Crystal, Symmetry, System, Method, Result
Sb2AsPO10, C2, -1.5% uniaxial strain along [001], PBE, atomic volume 13.3 A^3/atom
GeSn4, R-3m, -, PBEsol, bulk modulus K 45 GPa
LaAuO2, R-3m, at 10 GPa, HSE06+D3(BJ), computed band gap 3.67 eV
BiSb3SeTe5, Cm, -, PBE+D3(BJ), atomic volume 30.4 A^3/atom